When CaIrF6 (space group C2/m) is calculated with r2SCAN+rVV10 shifted to the HSE06 gap, the refractive index at 589 nm in a direction 14° from the b axis is 1.64, the n(589 nm) at 11° from c is 1.68 and the index of refraction at 589 nm along a principal axis tilted 22° from a is 1.72.